| Compound | Space group | measured | Method | Remark | Result |
|---|---|---|---|---|---|
| PmKTe4 | P4/nbm | - | HSE | 4f levels left out | calculated smallest direct gap 1.58 eV; calculated fundamental gap including spin–orbit effects 0.70 eV; calculated direct gap Eg,dir with spin-orbit coupling included 1.51 eV |
| FeBa2O3Br | P4/nmm | - | HSE | - | calculated smallest direct gap 3.84 eV |
| Au2Rb5OCl | Immm | - | HSE | - | calculated smallest direct gap 1.88 eV; calculated fundamental gap including spin–orbit effects 1.83 eV; calculated direct gap Eg,dir with spin-orbit coupling included 1.83 eV |
| CoOs(NH3)6(SCN)6 | P-1 | - | r2SCAN+rVV10 | - | calculated smallest direct gap 0.57 eV; calculated fundamental gap including spin–orbit effects 0.51 eV |
| Mo6PaS8 | R-3 | - | HSE | - | calculated smallest direct gap 1.61 eV |
| CoCs2I4 | Pnma | - | HSE | - | calculated smallest direct gap 3.46 eV; calculated fundamental gap including spin–orbit effects 3.26 eV |
| Fr2Na3Br5 | C2/m | - | HSE | - | calculated smallest direct gap 4.96 eV; calculated fundamental gap including spin–orbit effects 4.81 eV; calculated direct gap Eg,dir with spin-orbit coupling included 4.81 eV |
| Ag2NaCs3F9 | P-3m1 | - | HSE | - | calculated smallest direct gap 1.08 eV |
| Rh4BaSe8 | C2/m | - | HSE | - | calculated smallest direct gap 1.24 eV; calculated fundamental gap including spin–orbit effects 0.91 eV |
| Ag2ReCl6 | R-3 | - | HSE | - | calculated smallest direct gap 2.69 eV |
| Cd4LiAs3 | R-3m | - | HSE | - | calculated smallest direct gap 0.16 eV; calculated fundamental gap including spin–orbit effects 0.00 eV |
| ScNa3Sb2S6 | C2/m | - | HSE | - | calculated smallest direct gap 2.22 eV; calculated fundamental gap including spin–orbit effects 1.96 eV; calculated direct gap Eg,dir with spin-orbit coupling included 2.15 eV |
| C2H2KN5O2 | P21/c | - | HSE | - | calculated smallest direct gap 5.40 eV; calculated fundamental gap including spin–orbit effects 5.40 eV |
| TaBrCl4 | P-1 | - | HSE | - | calculated smallest direct gap 3.61 eV; calculated fundamental gap including spin–orbit effects 3.42 eV; calculated direct gap Eg,dir with spin-orbit coupling included 3.47 eV |
| AlYSe3 | Ama2 | - | r2SCAN+rVV10 | - | calculated smallest direct gap 2.27 eV |
| NaYZn(SO4)3 | R3c | - | HSE | - | calculated smallest direct gap 6.63 eV; calculated fundamental gap including spin–orbit effects 6.63 eV |
| In2Li2GeSe6 | Cc | band gap 2.3 eV | HSE | - | calculated smallest direct gap 2.16 eV; calculated fundamental gap including spin–orbit effects 2.11 eV |
| CrHo2O6 | C2/c | - | HSE | 4f levels left out | calculated smallest direct gap 3.05 eV |
| SnTl2GeI6 | P4mm | - | r2SCAN+rVV10 | - | calculated smallest direct gap 0.62 eV; calculated fundamental gap including spin–orbit effects 0.39 eV |
| CsVOCl4 | C2 | - | HSE | - | calculated smallest direct gap 2.54 eV; calculated fundamental gap including spin–orbit effects 2.54 eV |
| In2CuGeO6 | P1 | - | HSE | - | calculated smallest direct gap 3.10 eV |
| CeCsF6 | P42/m | - | HSE | - | calculated smallest direct gap 2.64 eV |
| BiSbOSe2 | P4/nmm | - | HSE | - | calculated smallest direct gap 0.14 eV; calculated fundamental gap including spin–orbit effects 0.00 eV |
| W4Gd2O15 | P21/c | - | HSE | - | calculated smallest direct gap 5.51 eV; calculated fundamental gap including spin–orbit effects 5.40 eV |
| InAgGeTe4 | I-4 | - | HSE | - | calculated smallest direct gap 1.44 eV; calculated fundamental gap including spin–orbit effects 1.07 eV; calculated direct gap Eg,dir with spin-orbit coupling included 1.13 eV |
| HfCu2S3 | P21/m | - | HSE | - | calculated smallest direct gap 1.50 eV; calculated fundamental gap including spin–orbit effects 1.40 eV; calculated direct gap Eg,dir with spin-orbit coupling included 1.50 eV |
| Ga2PbBr8 | C2/m | - | HSE | - | calculated smallest direct gap 4.35 eV; calculated fundamental gap including spin–orbit effects 3.68 eV; calculated direct gap Eg,dir with spin-orbit coupling included 3.91 eV |
| CaNbB2O6 | R-3 | - | r²SCAN | - | calculated smallest direct gap 0.76 eV |
| Yb4Ge3O9F6 | Cmcm | - | HSE | - | calculated smallest direct gap 4.60 eV |
| UCa2Li2S6 | C2/m | - | HSE | - | calculated smallest direct gap 2.37 eV; calculated fundamental gap including spin–orbit effects 2.24 eV; calculated direct gap Eg,dir with spin-orbit coupling included 2.25 eV |
| NbTlH2Cl8 | P-1 | - | r2SCAN+rVV10 | - | calculated smallest direct gap 2.44 eV; calculated fundamental gap including spin–orbit effects 2.31 eV |
| ScTeO3F | Pnna | - | HSE | - | calculated smallest direct gap 4.76 eV; calculated fundamental gap including spin–orbit effects 4.56 eV; calculated direct gap Eg,dir with spin-orbit coupling included 4.73 eV |